DFT results

monolayer of MoS2, with one top S in 16 missing, recoil ejection of S from the surface, sulfur at the very top of the slab, attached through 3 S–Mo bonds, recoiling perpendicularly outward, 0 K, 1.40 nm² cell; HSE06 on r2SCAN geometries (remark: not checked against measurements); vertical dissociation energy for removing a neutral sulfur atom at fixed geometry 6.14 eV
gas-phase ion-pair formation e⁻ + V(NEtMe)2 → V(NEtMe)⁻ + NEtMe⁺ (rearranged) + e⁻; B2GP-PLYP-D3(BJ)//ωB97X-D3(BJ) (remark: not checked against measurements); thermochemical threshold at 0 K 7.93 eV
clean (110)-oriented RuAl surface, surface Al atom (bonded to 6 Ru and 3 Al, and to S of the adsorbate; 0.2 Å below the adsorbate-free surface's top heavy atom) beside intact adsorbed thiophene, surface coverage 1.00 nm⁻²; RPBE ΔSCF on r2SCAN+rVV10 geometries (remark: its lab check passed, but had no case like this; its calibration, in a metal, may not carry over; at best metastable, as a reacted form is lower); Al 2p3/2 binding energy (referenced to the Fermi level, calibrated to one measured line) 72.31 eV
zincite (ZnO), arsenic on the oxygen site, defects of charge -1 at 1×10²⁰ cm⁻³, 300 K, single-mode relaxation time approximation, no scattering by free electrons or holes; PBEsol (partly with r2SCAN force constants) + T-matrix and Boltzmann transport (remark: the same calculation in r2SCAN missed its lab check on dopants that give free carriers; the defect's scattering is probably a little low); 50% accumulation frequency of the lattice thermal conductivity 2.2 THz; phonon MFP at 50% thermal conductivity accumulation 53 nm
surface decomposition of CH<sub>3</sub>CHC* to CH<sub>2</sub>CHC* + H* on the Si termination of tetragonal-phase MoSi<sub>2</sub>(112); RPBE//rev-vdW-DF2 (remark: the surface itself rearranges); activation barrier relative to the adsorbed reactant 0.60 eV
sphalerite ZnSe, arsenic on the zinc site; r2SCAN with HSE06 band edges; no-phonon line energy for hole trapping by the defect in charge state 0 1.64 eV; reorganization energy for hole capture by the q = 0 defect 0.75 eV; avg. phonon energy (h⁺ capture at q = 0) 12 meV; Huang–Rhys factor S (lower bound, hole capture, q = 0) 62.5; ΔE<sub>b</sub> (classical, nonradiative hole capture, q = 0) 0.27 eV; full width at half maximum of the emission band at 300 K for hole capture at charge 0 0.47 eV
the gas-phase dissociation Ru(MeCp)(NH2)⁺ → Ru(MeCp) + NH2⁺; ωB97M-V//ωB97X-D3(BJ) (remark: not checked against measurements); E<sub>diss</sub> at 0 K 8.23 eV
clean Cu(111) surface after uptake of 13.7 O atoms/nm², simulation cell with a 0.66 nm² cross-section parallel to the surface; r2SCAN+rVV10 (remark: a rebuilt layer, which a real surface needn't reach; from a provisional projection); mean Cu–Cu back-bond ICOHP before modification (intact bonds, lifted surface Cu bonded to 2 added O) -0.92 eV; post-modification mean ICOHP of intact back-bonds to Cu, for lifted surface Cu bonded to 2 added O -0.36 eV
trigonal LiNbO<sub>3</sub>, aluminum on the lithium site; DD-RSH-CAM; no-phonon line energy for hole trapping by the defect in charge state +1 5.17 eV; reorganization energy for hole capture by the q = +1 defect 0.88 eV; avg. phonon energy (h⁺ capture at q = +1) 93 meV; Huang–Rhys factor S (lower bound, hole capture, q = +1) 9.5; ΔE<sub>b</sub> (classical, nonradiative hole capture, q = +1) 5.19 eV; peak emission energy E<sub>em</sub> for hole capture at charge +1 (if radiative) 4.28 eV
amorphous SiO2 with 4.1 Si-CH3 per nm², Al atom (in C2H6Al; bonded to 2 C, and to O of the surface) of reacted AlMe3 (split into C2H6Al (on O) and CH3 (on Si)), coverage 0.69 per nm²; r2SCAN on r2SCAN+rVV10 geometries (remark: one small patch, and a learned potential made the glass; other products may be lower); initial-state Bader charge of Al (no core hole) 2.31 e; Bader charge on core-ionised Al, counting the hole's positive charge 2.44 e; core-hole-induced increase in the adsorbate's Bader electron count (overestimates CT) 0.23
Al<sub>2</sub>Ca (Fd-3m), chemical (antisite) disorder, chemical long-range order 0.01 on a scale from 0 for random to 1 for ordered; GGA-PBEsol (remark: the lattice partly rebuilt itself on relaxing; a cell changed shape, which a film might not allow); typical nearest-neighbour Ca–Ca separation 3.50 Å; typical shortest Ca–Al distance for each Ca atom 3.06 Å; typical nearest-neighbour Al–Al separation 2.66 Å
gas-phase reaction Cd(NEtMe)2 → Cd(NEtMe) + NEtMe; PBE0-D3(BJ); length of the Cd-N bond to the dissociating ligand before dissociation 2.000 Å; sum of Wiberg-Mayer bond orders to the leaving ligand 0.52; relaxed force constant of the dissociating bond 245 N/m; q<sub>Bader</sub>(leaving ligand) in the reactant -0.50 e; D<sub>e</sub> (frozen fragment geometries) 231 kJ/mol
polar orthorhombic ZrO<sub>2</sub> (space group 29) with cation-site Al at 6.25% and compensating O vacancies on 1.56% of the O sublattice, film constrained in plane to the (001) net of the polar phase, biaxially strained by +2%, own lowest-energy orientation, alloy modeled by one Zr<sub>30</sub>Al<sub>2</sub>O<sub>63</sub> SQS; DFT-LDA (remark: not checked against measurements; the polar phase is strongly distorted); energy relative to the polar orthorhombic Pca2_1 film -10.0 meV per formula unit
amorphous Si3N4 with 4.3 NH2 and 4.3 NH per nm², reaction [C6H4N3]* + HfCl4 → Cl* + [C6H4N3]HfCl3 at a full inhibitor layer of benzotriazole (bound by benzotriazole + NH2* → C6H4N3* + NH3; 3.4 per nm²), less one molecule per cell,, 1.16 nm² cell; ωB97M-V//r2SCAN+rVV10 (remark: not checked against measurements; its edge-sharing tetrahedra may be unusually reactive; one patch of a glass that a learned potential made; the slab has a lower form); ΔE<sub>rxn</sub> (separated reactants → adsorbed products) -1.09 eV; reaction energy from the separated reactants to the separated products 0.26 eV
N vacancy with added S near the interface of SiO2 on Si3N4, depth in a-SiO<sub>2</sub> = 1.1 Å, relative to interface 1; TASK (remark: one site in one model; shallow levels aren't counted); stable charge state at the VBM of amorphous Si<sub>3</sub>N<sub>4</sub> 1 e; stable charge state at the CBM of amorphous Si<sub>3</sub>N<sub>4</sub> -1 e
dissociation of adsorbed Ir(cyclo[CCHCHCHCH])(C<sub>2</sub>H<sub>4</sub>)<sub>2</sub> into Ir(C<sub>2</sub>H<sub>4</sub>)<sub>2</sub>* and cyclo[CCHCHCHCH]* on Ir(211); optB88-vdW//rev-vdW-DF2 (remark: this method puts whole depositions too far uphill); reaction energy with each species adsorbed separately 0.09 eV
the reaction MoCp(CO)2(NO)* → Mo(CO)2(NO)* + (Cp)* on Mo(110) precovered with 4.6 H per nm², 1.75 nm² cell; optB88-vdW//rev-vdW-DF2 (remark: the same calculation in rev-vdW-DF2 missed its lab check on clean surfaces' barriers; DFT didn't follow the whole path); activation barrier relative to the adsorbed reactant 2.77 eV; E<sub>TS</sub> − E(gas-phase reactant) -3.12 eV
Ga-doped antipolar orthorhombic Pbca Hf<sub>0.5</sub>Zr<sub>0.5</sub>O<sub>2</sub> with 6.25% Ga on the cation sites and 1.56% charge-compensating O vacancies on the O sites, film constrained in plane to the (001) net of the polar phase, biaxially strained by -2%, own lowest-energy orientation, alloy modeled by one Hf<sub>15</sub>Zr<sub>15</sub>Ga<sub>2</sub>O<sub>63</sub> SQS; GGA-PBEsol (remark: not checked against measurements); short lattice constant of the pseudocubic cell 4.923 Å; middle pseudocubic lattice parameter 5.131 Å; largest pseudocubic lattice parameter 5.223 Å
gaseous CrOCl, name: chlorooxochromium; CCSD(T)//ωB97X-D3(BJ) (remark: not checked against measurements; a ground state's spin is unsure; spin-contaminated); AIE 9.16 eV
gaseous PtI4⁻, doublet, anion of: platinum tetraiodide; ωB97X-D3(BJ); Hirshfeld partial charge on platinum 0.15 e; lowest I Hirshfeld atomic charge -0.35 e; most positive I net atomic charge by Hirshfeld partitioning -0.23 e; unpaired spin population on platinum from Hirshfeld analysis 0.50; minimum Hirshfeld atomic spin population ρ<sub>s</sub>(I) 0.03; max. Hirshfeld spin on any one I atom 0.22
amorphous form of InGaZnO<sub>4</sub>, In atom (neighbours O at 2.07, 2.11, 2.25, 2.26, 2.27 and 2.29 Å; nearest metal Zn at 3.09 Å; 3.21 Å from the defect) at interstitial H (charge +1; as a hydroxyl; nearest metals Zn at 2.5 Å, In at 2.6 Å, Ga at 3.0 Å, In at 3.0 Å and In at 3.2 Å); r²SCAN (remark: not checked against measurements; a learned potential made the glass; includes a lasting rearrangement of the glass; without the cell's charged background, about 0.2 eV higher per unit of positive charge; with the core hole its sign may differ); In 1s binding energy shift without final-state effects, relative to the In average in the defect-free film 0.03 eV; change in the atom's initial-state In 1s binding energy on introducing the defect -0.35 eV
tin at the coincidence-lattice interface between Cu(111) and the C-terminated (-1-1-1) face of cubic 3C-SiC, solute coverage 1 atom per 0.72 nm², 13:9 coincidence cell, 13.9° rotation, SiC strained -1.4% and -1.4%; r²SCAN (remark: this method missed its lab check; an idealized interface, with no sites tried inside the SiC); Rice-Wang change in work of separation per solute atom, solute on the Cu fracture surface (negative if embrittling) -1.21 eV; change in work of separation per unit area (solute on the Cu fracture surface) -0.27 J/m^2
silicon (100) surface in the 2×1 reconstruction with one chlorine atom at each end of every dimer, etch step (*Si)2(*SiCl)SiCl + HCl(g) → (*Si)2SiCl2 + *SiHCl (HCl breaking the Si-Si dimer bond; biaxially strained by -2%), computational cell spanning 1.14 nm² in the surface plane; r2SCAN+rVV10; zero-point energy correction to the barrier relative to the adsorbed reactant -0.03 eV; ΔE<sub>ZPE</sub> of the transition state vs. separated reactants -0.02 eV; zero-point energy correction to the adsorption energy prior to reaction 0.01 eV; change in zero-point energy from the separated reactants to the product 0.07 eV
C<sub>2</sub>H<sub>4</sub>⁺ + GeCl<sub>2</sub> + 2e⁻ fragmentation channel of gas-phase GeCl<sub>2</sub>(C<sub>2</sub>H<sub>4</sub>) under electron impact; PBE0-D3(BJ)//ωB97X-D3(BJ) (remark: not checked against measurements); thermochemical threshold at 0 K 10.53 eV
amorphous In-Ga-Zn oxide (In:Ga:Zn = 1:1:2), O atom (bonded to 1 In and 3 Zn at 1.92 to 2.19 Å), defect-free, quenched sample 3; r2SCAN with semicore states (remark: such values missed their lab check; a learned potential made the glass); ¹⁷O C_Q 1.22 MHz
AlN (P6<sub>3</sub>mc), ordered alloy with yttrium at a site fraction x = 1/6 on the aluminum sublattice, B4 parent lattice, cell formula Al<sub>5</sub>YN<sub>6</sub>, cell symmetry P31m, total charge 0, shear plane (10-10), shear direction [-12-10], all other stresses zero; r²SCAN; shear component of the Cauchy stress at an imposed shear strain of 1.4% 1.33 GPa; shear component of the Cauchy stress at an imposed shear strain of 3.5% 3.31 GPa; shear component of the Cauchy stress at an imposed shear strain of 7% 6.44 GPa; shear component of the Cauchy stress at an imposed shear strain of 10.5% 9.26 GPa; shear component of the Cauchy stress at an imposed shear strain of 14% 11.6 GPa; shear component of the Cauchy stress at an imposed shear strain of 17.5% 13.5 GPa
anatase TiO<sub>2</sub>, iron on the titanium site, charge: -1 e, spin state: S = 5/2, approximate point group: -42m (D<sub>2d</sub>); r2SCAN on HSE06 geometries; summed spin population Σρ(Fe) 4.15 electrons; summed spin population Σρ(O) 0.70 electrons; summed spin population Σρ(Ti) 0.15 electrons
a stack of MoS2, WS2 and MoS2 (bottom to top) in AbA BcB CbC stacking, sites lettered from the bottom, anions in capitals, strained to a common lattice; rev-vdW-DF2 with spin-orbit coupling (remark: not checked against measurements); layer-projected weight of the conduction band minimum (CBM) on layer 2 from the bottom 32 %; layer-projected weight of the conduction band minimum (CBM) on layer 3 from the bottom 21 %
rutile cell of 8 TiO<sub>2</sub> formula units with substitution of 2 Y for Ti and 2 F for O, minimum-energy configuration among those examined, symmetry P1, at zero applied stress; r2SCAN+rVV10 (remark: not checked against measurements; the rutile cell is partly reconstructed); effective coordination number (ECN) of yttrium 6.2; greatest distance of any Y atom from its ideal site 0.47 Å; greatest distance of any O atom from its ideal site 0.61 Å; greatest distance of any F atom from its ideal site 0.45 Å
In substitutional at the Se site of freestanding single-layer InSe; dielectric-dependent range-separated hybrid r2SCAN (remark: a further charge may be stable; a charge is only barely stable); charge state with the lowest formation energy at midgap E<sub>F</sub> 0.00 e; highest stable charge state 2 e; lower end of the range of stable charges -1 e
Rh<sub>3</sub>Ga<sub>5</sub> (P-1), structure optimized with r2SCAN, axes chosen so that c > b > a; r2SCAN with spin–orbit coupling + Boltzmann transport with a constant mean free path (remark: not checked against measurements); transverse orbital magnetoresistance ratio averaged over three axes for field times mean free path of 100 T nm 2.2 %; transverse orbital magnetoresistance ratio averaged over three axes for field times mean free path of 1000 T nm 71 %; longitudinal orbital MR ratio [ρ(B) − ρ(0)]/ρ(0) at Bℓ = 100 T nm, three-axis mean 0.74 %; longitudinal orbital MR ratio [ρ(B) − ρ(0)]/ρ(0) at Bℓ = 1000 T nm, three-axis mean 17 %
polar orthorhombic ZrO<sub>2</sub> (space group 29) with cation-site Ba at 3.12% and compensating O vacancies on 1.56% of the O sublattice, one Zr<sub>31</sub>BaO<sub>63</sub> quasi-random supercell as a single-domain (111) film, equibiaxial strain of +2%, Voigt axes set with 1 on the long axis and 3 on the polarization vector counted from the fluorite structure; r2SCAN+rVV10 (remark: not checked against measurements); effective d<sub>33</sub> of a film clamped by its substrate, along the film normal -1.57 pm/V